Calculated properties

Fe$_7$Co$_2$ [P$\bar{3}$m1, No. 164]; PET-OMat-S (machine-learned potential); V/N: 12 Å³/atom
Sc$_3$AlTe$_6$ [R$\bar{3}$, No. 148]; SCAN+rVV10; V/N: 29 Å³/atom
Na$_4$GaI$_5$ [C2/m, No. 12]; DFT-HSE06; V/N: 35 Å³/atom
MgAg2SiTeS3 [Cm]; DFT-r2SCAN; V/N: 24 Å³/atom
YRu$_2$CP [Cmcm, No. 63]; PET-OMAD-S (machine-learned potential); V/N: 14 Å³/atom
Ba$_2$AlBiO$_6$ [Fm$\bar{3}$m, No. 225]; SG4; V/N: 13 Å³/atom
W2O3I4 [C2/m]; r2SCAN+rVV10; V/N: 26 Å³/atom
In$_3$Al$_2$P$_4$As [Imm2, No. 44]; PET-MAD-S 1.6 (machine-learned potential); V/N: 24 Å³/atom